Calculated properties

| compound | symmetry | method | shear modulus [GPa] | Young's modulus [GPa] | Poisson ratio | density [g/cm³] | hydrostatic bulk modulus [GPa] | universal anisotropy index |
|---|---|---|---|---|---|---|---|---|
| Y$_{2}$RuCu$_{3}$Ga$_{4}$ | P$\bar{4}$m2, no. 115 | DFT-r2SCAN | 50.6 | 132 | 0.31 | 7.35 | 114 | 0.32 |
| Sc$_{6}$SbSe$_{5}$ | C2/m, no. 12 | DFT-r2SCAN | 44.6 | 114 | 0.27 | 5.13 | 83.6 | 1.6 |
| Hf$_{3}$Ru$_{3}$Ge$_{2}$Si | P$\bar{6}$2m, no. 189 | DFT-r2SCAN | 109 | 277 | 0.28 | 11.7 | 206 | 0.08 |
| Li2InGaTe4 | I-4 | r2SCAN+rVV10 | 12.8 | 33.6 | 0.31 | 4.74 | 29.4 | 0.87 |
| SrHfPt | P4/nmm, no. 129 | DFT-r2SCAN | 26.1 | 68.4 | 0.31 | 9.40 | 56.6 | 0.56 |
| BaAgAs$_{2}$ | Cmcm, no. 63 | r2SCAN+rVV10 | 24.9 | 65.8 | 0.32 | 6.57 | 60.9 | 0.34 |
| MgHfIn | P6$_{3}$/mmc, no. 194 | DFT-r2SCAN | 61.7 | 150 | 0.21 | 8.35 | 86.6 | 0.09 |
| CaSc2S4 | Fd-3m | DFT-r2SCAN | 14.2 | 39.9 | 0.40 | 2.57 | 68.6 | 5.0 |
| V4SiC2 | Cmcm | DFT-r2SCAN | 127 | 324 | 0.28 | 5.59 | 242 | 0.74 |
| MgZrN$_{2}$ | I4$_{1}$/amd, no. 141 | DFT-r2SCAN | 142 | 345 | 0.21 | 5.21 | 193 | 0.33 |
| TlAg$_{6}$F$_{12}$ | R$\bar{3}$, no. 148 | DFT-r2SCAN | 12.3 | 34.6 | 0.41 | 6.24 | 64.2 | 0.26 |
| La$_{2}$Y | P$\bar{3}$m1, no. 164 | DFT-r2SCAN | 18.8 | 45.5 | 0.21 | 5.50 | 26.4 | 1.5 |
| Y$_{2}$MgIr$_{4}$Si$_{3}$ | P$\bar{4}$m2, no. 115 | DFT-r2SCAN | 51.9 | 141 | 0.36 | 10.3 | 170 | 0.71 |
| BaMgGaSn2 | I-4m2 | DFT-r2SCAN | 11.3 | 31.0 | 0.37 | 5.44 | 40.5 | 0.54 |
| orthorhombic Pr$_{2}$NiO$_{4}$ | Cmce, no. 64 | r2SCAN+U | 73.9 | 190 | 0.29 | 7.19 | 147 | 0.41 |
| Cu2VSe4 | P-42m | r2SCAN+rVV10 | 12.1 | 31.6 | 0.31 | 5.09 | 24.1 | 3.3 |
| Sc4Pd5Ag | P4/mmm | DFT-r2SCAN | 27.0 | 75.3 | 0.39 | 7.82 | 113 | 5.6 |
| Cu$_{3}$O$_{2}$(BO$_{3}$) | P2$_{1}$/c, no. 14 | DFT-r2SCAN | 42.8 | 106 | 0.24 | 5.18 | 51.3 | 3.7 |
| Y4Ir3 | R-3m | DFT-r2SCAN | 43.9 | 116 | 0.32 | 9.86 | 108 | 0.74 |
| TiPtGa | P6$_{3}$/mmc, no. 194 | DFT-r2SCAN | 59.4 | 160 | 0.34 | 11.3 | 162 | 0.69 |
| Cu$_{8}$GaAl$_{2}$ | C2/m, no. 12 | DFT-r2SCAN | 48.4 | 131 | 0.35 | 7.82 | 148 | 4.6 |
| Au$_{7}$Al$_{5}$ | C2/m, no. 12 | DFT-r2SCAN | 24.0 | 66.5 | 0.39 | 12.5 | 91.6 | 2.3 |
| CaVMnP$_{2}$ | I$\bar{4}$m2, no. 119 | DFT-r2SCAN | 29.2 | 75.2 | 0.29 | 3.91 | 55.7 | 1.4 |
| Ta$_{3}$Nb$_{2}$Ir | Cmmm, no. 65 | DFT-r2SCAN | 90.8 | 240 | 0.32 | 14.8 | 225 | 0.02 |